DFT results

Nb3CN2 (P-3m1), (0001) biaxial strain, ε∥ = +2.4%, ε⊥ = 0 by DFT (PBEsol) -> mean density of states in a window of roughly ±0.2 eV centred on EF 0.491 states/eV per atom, elastic strain energy 25.97 meV/atom, average in-plane normal stress (+ tensile, − compressive) 15.67 GPa
MgLi4 (C2/m), (001) biaxial strain, ε∥ = +3%, ε⊥ = 0 by DFT (PBEsol) -> mean density of states in a window of roughly ±0.2 eV centred on EF 0.509 states/eV per atom, elastic strain energy 3.659 meV/atom, average in-plane normal stress (+ tensile, − compressive) 1.147 GPa
FeCo (C2/m) by WC -> mean density of states in a window of roughly ±0.2 eV centred on EF 0.891 states/eV per atom, DOS spin polarization near EF -63.97 %, maximum site-projected spin moment 2.604 Bohr magnetons [measured: FeCo (Pm-3m): ordered moment = 2.9 μB (for Fe)]
Zn2AgCo (P4/mmm), biaxially strained by +0.5% in the (001) plane by PW91 (remark: doubtful) -> mean density of states in a window of roughly ±0.2 eV centred on EF 0.497 states/eV per atom
MnBaPAs (I4/mmm) by TPSS (remark: doubtful) -> mean density of states in a window of roughly ±0.2 eV centred on EF 0.263 states/eV per atom
Pd5Ti (F-43m) by optB88-vdW -> mean density of states in a window of roughly ±0.2 eV centred on EF 0.788 states/eV per atom
HfMoSiN (R3m) by optB88-vdW -> mean density of states in a window of roughly ±0.2 eV centred on EF 0.742 states/eV per atom, average Fermi velocity 3.080 10⁵ m/s
Bi3Sn3Th2 (R-3m), under uniaxial strain of -3% in the [0001] direction by DFT (r2SCAN) (remark: doubtful) -> mean density of states in a window of roughly ±0.2 eV centred on EF 0.599 states/eV per atom, elastic strain energy 6.377 meV/atom
alpha-Ti (P6_3/mmc) by RPBE -> mean density of states in a window of roughly ±0.2 eV centred on EF 1.109 states/eV per atom, average Fermi velocity 2.690 10⁵ m/s
Ta6GeSi (Pm-3), (001) biaxial strain, ε∥ = +2%, ε⊥ = 0 by DFT (r2SCAN) -> mean density of states in a window of roughly ±0.2 eV centred on EF 0.979 states/eV per atom, elastic strain energy 18.37 meV/atom, average in-plane normal stress (+ tensile, − compressive) 8.577 GPa
MnSr2S4 (I4/mmm) by WC -> mean density of states in a window of roughly ±0.2 eV centred on EF 0.444 states/eV per atom, DOS spin polarization near EF 38.71 %, maximum site-projected spin moment 2.892 Bohr magnetons
GaSc3B (Pm-3m), at p = 6 GPa by DFT (PBEsol) -> mean density of states in a window of roughly ±0.2 eV centred on EF 1.169 states/eV per atom
PdCoGaAl (P4mm), at 8 GPa by DFT (PBEsol) -> mean density of states in a window of roughly ±0.2 eV centred on EF 0.455 states/eV per atom, average Fermi velocity 5.183 10⁵ m/s, DOS spin polarization near EF 14.46 %, maximum site-projected spin moment 0.441 Bohr magnetons
TaTiO4 (I-4m2), under uniaxial strain of -1% in the [100] direction by DFT (PBE) -> mean density of states in a window of roughly ±0.2 eV centred on EF 0.646 states/eV per atom, DOS spin polarization near EF 88.01 %, maximum site-projected spin moment 0.663 Bohr magnetons, elastic strain energy -0.281 meV/atom, uniaxial stress σ (positive in tension) -0.848 GPa
TaSSe, 2D sheet by DFT (PBEsol) -> mean density of states in a window of roughly ±0.2 eV centred on EF 0.549 states/eV per atom, mean 2D Young's modulus 92.11 N/m
MoNbS4 (P-6m2), at p = 1.5 GPa by PBE+D3(BJ) -> mean density of states in a window of roughly ±0.2 eV centred on EF 0.429 states/eV per atom